formula, space group, system, method, remark, result
Mg4N2BrI, "R-3m, rhombohedral", -, PET-MAD-S 1.6 (machine-learned potential), -, polycrystalline shear modulus in the Voigt-Reuss-Hill approximation 49.61 GPa; polycrystalline Young's modulus (Hill) 121.4 GPa; C11 185.8 GPa; C12 39.41 GPa; C13 18.59 GPa; C33 143.8 GPa
NaGe2H3O5, "P1, triclinic", -, DFT-PBEsol, -, ε_s 12.6
Ga3AlN4, P3m1, +1.2% biaxial strain in the (0001) plane, DFT (LDA), -, ΔE vs. the undeformed cell 4.209 meV/atom; direction-averaged in-plane stress σ_ip (positive for tension) 5.322 GPa
Cs2PbCl4Br2, "I4/mmm, tetragonal", -, DFT (LDA), -, conduction-band effective mass 0.24 m_0
Sc3H2FBr3I3, "Cm, monoclinic", -, r2SCAN+D3(BJ), -, ω_max(Γ) of the simulation cell 973.9 cm-1; mixing energy relative to ScHBrI and ScFBrI in the R3m structure -0.988 meV/atom
NaLaLi2Cl6, "R3, rhombohedral", -, DFT-HSE06, -, K_0 18 GPa
AlGaV2O8, "Cm, monoclinic", -, AM05, -, volume 11.1 Å3/atom
LuCu2, "Fd-3m, cubic", -, DFT-r2SCAN, -, average DOS within approximately ±0.2 eV of the Fermi level 0.664 states/eV per atom; unscreened plasma energy averaged over polarisation directions 5.682 eV; directionally averaged resistivity–mean free path product 8.224 10⁻¹⁶ Ω m²
Sr2ScO3Cl, "P4/nmm, tetragonal", -, DFT-PBEsol, -, softest optical mode frequency at q = 0 (negative if unstable) 49.65 cm-1; direction-averaged optical dielectric constant 3.913; isotropically averaged refractive index n(λ → ∞) 1.978; birefringence n_∥ − n_⊥ relative to the optic axis -0.010
rhombohedral Bi, "R-3m, rhombohedral", under uniaxial strain of +1.5% in the [1-100] direction, HSE12s, -, softest optical mode frequency at q = 0 (negative if unstable) 87.38 cm-1
BBr3, "P63/m, hexagonal", at 3 GPa, GLLB-SC, -, theoretical direct band gap 5.870 eV
AgTlSiSe4, I-4, -, WC, doubtful: the gap is so narrow that the bands may be inverted, directional harmonic mean hole mass ⟨1/m_h*⟩⁻¹ 0.160 m_0